{"compound": "AgNaTe", "space_group": "Pnma", "method": "r²SCAN+rVV10", "K0 [GPa]": 40}
{"compound": "V3SiN", "space_group": "Cmcm", "method": "DFT-PBEsol", "K0 [GPa]": 236}